Computed values

We ran GGA-PBEsol on Mg₂₆MnSe₂₇ [F4̄3m] and found that its largest spin moment on one atom is 4.258 μB.